Computed values

r2SCAN predicts that orthorhombic Sc₃As (Pnma, No. 62) has a surface energy of the most stable facet and termination of 1.25 J m-2. r2SCAN+rVV10 gives monoclinic Ba₅La₃Sb₆ (P2₁, No. 4) a surface energy of the most stable facet and termination of 0.63 J m-2 and a work function Φ for the most stable facet and termination of 2.32 eV. r2SCAN gives tetragonal Ba₂Nb₂O₅N (P4/mmm, No. 123) a surface energy of the most stable facet and termination of 0.65 J m-2 and a work function Φ for the most stable facet and termination of 0.83 eV. r2SCAN gives tetragonal BaSc₂In₂O (P4/mmm, No. 123) a surface energy of the most stable facet and termination of 0.14 J m-2 and a work function Φ for the most stable facet and termination of 1.74 eV. r2SCAN predicts that rhombohedral NaY₄Th₃As₆Te₂ (R3̄m, No. 166) has a surface energy of the most stable facet and termination of 0.44 J m-2 and a work function Φ for the most stable facet and termination of 1.99 eV. PBEsol predicts that rhombohedral KY₄Th₃As₆Te₂ (R3̄m, No. 166) has a surface energy of the most stable facet and termination of 0.46 J m-2 and a work function Φ for the most stable facet and termination of 1.14 eV. r2SCAN predicts that Ti3Re23Si3 (R3m) (element: Si) has a surface energy of the most stable facet and termination of 2.31 J m-2. r2SCAN predicts that tetragonal MgTi₂ON₂ (P4/nmm, No. 129) has a surface energy of the most stable facet and termination of 1.06 J m-2 and a work function Φ for the most stable facet and termination of 1.56 eV. r2SCAN+rVV10 predicts that tetragonal BaCoGeO (P4/nmm, No. 129) has a surface energy of the most stable facet and termination of 0.57 J m-2 and a work function Φ for the most stable facet and termination of 1.35 eV. r2SCAN gives rhombohedral SrSc₇As₄S₄ (R3̄m, No. 166) a surface energy of the most stable facet and termination of 0.62 J m-2 and a work function Φ for the most stable facet and termination of 3.07 eV. r2SCAN predicts that hexagonal La₄CuGaAs₂F₂ (P6₃/mmc, No. 194) has a surface energy of the most stable facet and termination of 0.58 J m-2 and a work function Φ for the most stable facet and termination of 1.63 eV. r2SCAN gives Ca8Y4Cu3O6N6 (Immm) a surface energy of the most stable facet and termination of 0.77 J m-2. r2SCAN predicts that rhombohedral Sc₂ON (R3̄m, No. 166) has a surface energy of the most stable facet and termination of 1.39 J m-2. r2SCAN gives LiHf3N4 (R-3m) a surface energy of the most stable facet and termination of 0.79 J m-2 and a work function Φ for the most stable facet and termination of 2.82 eV. r2SCAN+rVV10 predicts that monoclinic CuGa₃O₅ (P2₁/m, No. 11) has a surface energy of the most stable facet and termination of 0.88 J m-2. r2SCAN predicts that hexagonal CaW₄Ru₄₅Os₆ (P6̄m2, No. 187) has a surface energy of the most stable facet and termination of 1.25 J m-2. PBEsol predicts that BaSc7Sb4S4 (Pmmm) has a surface energy of the most stable facet and termination of 0.52 J m-2 and a work function Φ for the most stable facet and termination of 1.96 eV. r2SCAN predicts that CaGe (Pnma) has a surface energy of the most stable facet and termination of 0.66 J m-2 and a work function Φ for the most stable facet and termination of 3.54 eV. r2SCAN predicts that tetragonal BaSc₃Os₂Ge (P4/nmm, No. 129) has a surface energy of the most stable facet and termination of 0.25 J m-2 and a work function Φ for the most stable facet and termination of 1.75 eV. r2SCAN+rVV10 gives rhombohedral Sb₄Te₃ (R3̄m, No. 166) a surface energy of the most stable facet and termination of 0.15 J m-2 and a work function Φ for the most stable facet and termination of 4.47 eV. r2SCAN gives orthorhombic BaYPd₂ (Pmmn, No. 59) a surface energy of the most stable facet and termination of 0.22 J m-2 and a work function Φ for the most stable facet and termination of 1.87 eV. r2SCAN predicts that tetragonal TaMnSb (P4/nmm, No. 129) has a surface energy of the most stable facet and termination of 0.53 J m-2 and a work function Φ for the most stable facet and termination of 3.79 eV. r2SCAN predicts that trigonal Lu₂HfN₃ (P3̄m1, No. 164) has a surface energy of the most stable facet and termination of 1.47 J m-2 and a work function Φ for the most stable facet and termination of 1.77 eV. r2SCAN predicts that Y2MgCu2 (P4/mbm) has a surface energy of the most stable facet and termination of 0.91 J m-2 and a work function Φ for the most stable facet and termination of 3.06 eV. r2SCAN predicts that monoclinic BaZr₁₂C₉O₆ (C2/m, No. 12) has a surface energy of the most stable facet and termination of 0.61 J m-2 and a work function Φ for the most stable facet and termination of 1.39 eV. r2SCAN predicts that CaRe8Ru47 (P-6m2) has a surface energy of the most stable facet and termination of 1.09 J m-2 and a work function Φ for the most stable facet and termination of 1.96 eV. r2SCAN predicts that Ca5Si4B30 (Pmma) (element: Si) has a surface energy of the most stable facet and termination of 1.24 J m-2, a work function Φ for the most stable facet and termination of 5.28 eV and a proportion of silicon on the lowest-energy crystal face as viewed from above of 96 %. r2SCAN+rVV10 gives rhombohedral CsSc₄SiTe₄ (R3̄m, No. 166) a surface energy of the most stable facet and termination of 0.44 J m-2 and a work function Φ for the most stable facet and termination of 1.97 eV. r2SCAN gives tetragonal Cs₂Zr₁₁Al₃Bi₂ (I4/mmm, No. 139) a surface energy of the most stable facet and termination of 0.04 J m-2 and a work function Φ for the most stable facet and termination of 1.57 eV. r2SCAN predicts that tetragonal SrThW₄Si₄C₂ (P4/mmm, No. 123) has a surface energy of the most stable facet and termination of 0.48 J m-2 and a work function Φ for the most stable facet and termination of 2.40 eV. r2SCAN gives orthorhombic Ba₂Sr₄La₃W₆N₁₈ (Immm, No. 71) a surface energy of the most stable facet and termination of 0.48 J m-2 and a work function Φ for the most stable facet and termination of 1.11 eV. r2SCAN predicts that rhombohedral ScIn₂O₂ (R3̄m, No. 166) has a surface energy of the most stable facet and termination of 0.21 J m-2 and a work function Φ for the most stable facet and termination of 3.33 eV.